orthorhombic CaY3ZnGaSe8 [Pmn21] was studied in HSE06, where its computed minimum direct band gap equals 2.89 eV and its computed SOC-corrected band gap equals 2.66 eV. Within r2SCAN+U+rVV10, hexagonal CaNi4O8 [P63/mmc] is found to have a computed minimum direct band gap of 0.54 eV. Within HSE06, Sc4Hf3O12 [R3] is found to have a computed minimum direct band gap of 6.10 eV, a mass per unit volume of 6.89 g/cm3 and an E_compound − E_competing phases of 16 meV/atom. Within HSE06, 2H-TaS2 [P63/mmc] is found to have a computed minimum direct band gap of 0.47 eV. Within HSE06, triclinic PtSbSiS4Br3 [P-1] is found to have a computed minimum direct band gap of 2.33 eV. hexagonal PbV2O7 [P63/m] was studied in r2SCAN+U, where its computed minimum direct band gap equals 2.88 eV. orthorhombic Bi2WO6 [Pca21] was studied in HSE06, where its computed minimum direct band gap equals 3.37 eV. Within HSE06, Lu3BiS6 [P21/m] is found to have a computed minimum direct band gap of 2.27 eV. Within HSE06, rhombohedral ordered Sr0.5Ca0.5UO4 [R-3m] is found to have a computed minimum direct band gap of 4.01 eV. monoclinic Pb2Ta2O7 [C2/c] was studied in HSE06, where its computed minimum direct band gap equals 3.30 eV. monoclinic BaMg2ZnGa2Ge2O10F2 [C2] was studied in HSE06, where its computed minimum direct band gap equals 5.14 eV, its mass per unit volume equals 4.58 g/cm3 and its E_compound − E_competing phases equals -3 meV/atom. rhombohedral In2WN4 [R-3] was studied in HSE06, where its computed minimum direct band gap equals 3.15 eV. hexagonal Ca15PoS14 [P63/mmc] was studied in HSE06, where its computed minimum direct band gap equals 2.01 eV. Within HSE06, Cu3AlSiSe5 [Cc] is found to have a computed minimum direct band gap of 0.64 eV, a computed SOC-corrected band gap of 0.62 eV, a mass per unit volume of 4.94 g/cm3 and an E_compound − E_competing phases of 67 meV/atom. Within HSE06, triclinic ordered Zn2Ga0.5Al2.5S6 [P1] is found to have a computed minimum direct band gap of 3.93 eV, a computed SOC-corrected band gap of 3.87 eV, a mass per unit volume of 2.93 g/cm3 and an E_compound − E_competing phases of 46 meV/atom. Within HSE06, trigonal ordered K0.5Li0.5TaW8Se3S15 [P-3m1] is found to have a computed minimum direct band gap of 1.75 eV.